DFT results

intermediate species in the vapor-phase ligand exchange of IrCl3 with Al(CH3)3 producing Ir(CH3)Cl2 and Al(CH3)2Cl, triplet, with both the old and the new bonds, off the path / ωB97X-D3(BJ) / iridium–chlorine distance for the bond that the reaction cleaves: 2.36 Å / Ir-Cl MBO (bond broken on reaction): 0.56 / aluminum–carbon distance for the bond that the reaction cleaves: 2.32 Å / Al-C MBO (bond broken on reaction): 0.41 / separation of the iridium and carbon atoms between which the reaction forms a bond: 2.12 Å / Ir–C Mayer BO (bond made in the reaction): 0.72